Formula, System, Functional, Shortest bond from adsorbate C to surface Ru [Å], Shortest bond from adsorbate H to surface Ru [Å], Longest C-H bond length within the adsorbate [Å], C-C bond length within the adsorbate [Å]
C2H5* on cod-precovered Ru(0001) (1.3 cod/nm²), "1.59 nm² cell, cod: 1,5-cyclooctadiene", rev-vdW-DF2, 2.17, 1.95, 1.16, 1.53